Computed values

We ran HSE06 hybrid DFT on an In dangling bond (backed by two As and two O) with added H near the interface of Al2O3 on In-terminated InAs(001) (1.0 Å into the InAs from interface 1, the upper cation-terminated (001) face of InAs against Al2O3) (remark: one site in one model; shallow levels aren't counted; a lower structure may be missing; a form with H as a separate proton is probably lower) and found that its charge state stable throughout the band gap of InAs is 0.00 e.